Simulation summary

formula & space group & system & functional & result \\
\hline
MgBi2O6 & C2/m & - & r²SCAN+D3(BJ) & energy of formation -1.24 eV per atom \\
BaCo2Sn2 & I4/mmm & in the BaIr2Sn2 lattice & r2SCAN meta-GGA & lowest optical phonon at the zone centre (negative if imaginary) -59.89 cm⁻¹ \\